First-principles data

| Formula | Space group | System | Method | Remark | Result |
|---|---|---|---|---|---|
| NaBaHgBi | F4̄3m | biaxially strained by +1% in the (111) plane | LMBJ | - | directionally averaged hole effective mass (harmonic mean) 0.651 mₑ |
| Bi₄As₂Te₃ | P3̄m1 | - | mTASK | - | directionally averaged hole effective mass (harmonic mean) 0.124 mₑ |
| C₄H₁₀Cl₂N₁₀Zn | C2/c | at 8 gigapascals | DFT-r2SCAN | doubtful | directionally averaged hole effective mass (harmonic mean) 6.330 mₑ |
| TlYbF₃ | Pm3̄m | - | DFT-PBEsol | 4f levels left out | directionally averaged hole effective mass (harmonic mean) 1.064 mₑ; GH 31.60 GPa; VRH Young's modulus 82.67 GPa; elastic stiffness constant C11 158.0 GPa; elastic stiffness constant C12 28.62 GPa |
| ordered Mg₀.₅Zn₀.₅Se | P3m1 | - | PBEsol+D3 | - | directionally averaged hole effective mass (harmonic mean) 0.368 mₑ; GH 14.91 GPa; VRH Young's modulus 41.46 GPa; elastic stiffness constant C11 83.66 GPa; elastic stiffness constant C12 55.46 GPa |
| CsNa₂Sb | Fm3̄m | - | DFT-r2SCAN | - | directionally averaged hole effective mass (harmonic mean) 0.292 mₑ; GH 8.76 GPa; VRH Young's modulus 22.80 GPa; elastic stiffness constant C11 40.71 GPa; elastic stiffness constant C12 8.38 GPa |
| K₂HgSiTe₄ | I4̄2m | under uniaxial strain of -0.75% in the [001] direction | DFT-PBEsol | doubtful | directionally averaged hole effective mass (harmonic mean) 0.650 mₑ |
| Pd₂TeSeO₆ | Cm | under uniaxial strain of -1% in the [010] direction | rVV10 | doubtful | directionally averaged hole effective mass (harmonic mean) 2.258 mₑ |
| Rb₂InGaAs₂O | Cm | at 1 gigapascals | r2SCAN-L | doubtful | directionally averaged hole effective mass (harmonic mean) 0.416 mₑ |
| C₆H₁₈Si₂Po | C2/c | - | r2SCAN+rVV10 | - | directionally averaged hole effective mass (harmonic mean) 2.647 mₑ |
| Cd2ZnSSe2 | Cmc21 | +2.4% uniaxial strain along [100] | mBJ | - | directionally averaged hole effective mass (harmonic mean) 0.582 mₑ |
| Fr₂NiH₄ | I4/mmm | - | DFT (LDA) | doubtful | directionally averaged hole effective mass (harmonic mean) 6.576 mₑ |
| AgC2N3 | Cmcm | -1% uniaxial strain along [001] | DFT-r2SCAN | doubtful | directionally averaged hole effective mass (harmonic mean) 1.110 mₑ |
| ordered Ge₀.₁₂₅Si₀.₈₇₅ | Cm | biaxially strained by -0.8% in the (010) plane | DFT (LDA) | - | directionally averaged hole effective mass (harmonic mean) 0.206 mₑ |
| alpha-quartz GeO2 | P3121 | -2% uniaxial strain along [0001] | DFT-HSE06 | doubtful | directionally averaged hole effective mass (harmonic mean) 3.367 mₑ |
| InGa4Sb5 | Imm2 | - | DFT-r2SCAN | doubtful: the gap is so narrow that the bands may be inverted | directionally averaged hole effective mass (harmonic mean) 0.046 mₑ |
| Sr₂Sc₂O₅ | P4/mmm | [100] axis strained by -3%, remaining dimensions unchanged | DFT (LDA) | - | directionally averaged hole effective mass (harmonic mean) 1.143 mₑ |
| ordered Ge₀.₇₅Si₀.₂₅C | P6̄m2 | [112̄0] axis strained by +2%, remaining dimensions unchanged | rev-vdW-DF2 | - | directionally averaged hole effective mass (harmonic mean) 0.590 mₑ; strain energy Es 8.292 meV per atom; uniaxial stress σ (positive in tension) 8.653 GPa |
| In₄Hf₂GeO₁₂ | P1 | - | DFT-r2SCAN | doubtful | directionally averaged hole effective mass (harmonic mean) 2.912 mₑ |
| GeZr3SnO10 | R3m | - | DFT-r2SCAN | - | directionally averaged hole effective mass (harmonic mean) 2.444 mₑ |
| Rb₃TcO₄ | I4̄2m | under uniaxial strain of -1% in the [100] direction | DFT-PBEsol | doubtful | directionally averaged hole effective mass (harmonic mean) 5.139 mₑ |
| MgCd₂HgS₄ | I4̄2m | - | DFT (LDA) | - | directionally averaged hole effective mass (harmonic mean) 0.311 mₑ |
| SrB₂PbO₆ | R3̄ | - | BEEF-vdW | - | directionally averaged hole effective mass (harmonic mean) 2.947 mₑ |
| B4NP2As | Pmm2 | - | mBEEF | - | directionally averaged hole effective mass (harmonic mean) 0.304 mₑ |
| AuInS₂ | P4₂/m | - | DFT (LDA) | doubtful: it relaxed to a cell whose proportions differ from the given one's by over 8% | directionally averaged hole effective mass (harmonic mean) 0.729 mₑ; GH 5.91 GPa; VRH Young's modulus 16.11 GPa; elastic stiffness constant C11 23.96 GPa; elastic stiffness constant C12 18.54 GPa |
| InNbO₄ | P2/c | biaxially strained by +1% in the (001) plane | AM05 | doubtful | directionally averaged hole effective mass (harmonic mean) 1.964 mₑ |
| ZnN₆ | C2 | biaxially strained by -1% in the (001) plane | AM05 | - | directionally averaged hole effective mass (harmonic mean) 2.063 mₑ |
| Cs2H2Te | C2/c | - | DFT-r2SCAN | doubtful | directionally averaged hole effective mass (harmonic mean) 2.413 mₑ |
| C₄H₈N₁₀O₈ | P1̄ | - | HSE06+D3(BJ) | doubtful | directionally averaged hole effective mass (harmonic mean) 6.624 mₑ |
| RbBaCl3 | R-3 | - | DFT-PBEsol | doubtful: two programs disagree under PBEsol | directionally averaged hole effective mass (harmonic mean) 5.010 mₑ |
| C6H4ClNO | P21 | +1% biaxial strain in the (100) plane | mTASK | doubtful | directionally averaged hole effective mass (harmonic mean) 4.300 mₑ |
| alpha-Al₄SiC₄ | - | biaxially strained by -1% in the (0001) plane | r2SCAN-L | - | directionally averaged hole effective mass (harmonic mean) 1.083 mₑ; strain energy Es 3.628 meV per atom; direction-averaged in-plane stress σip (positive for tension) -5.053 GPa |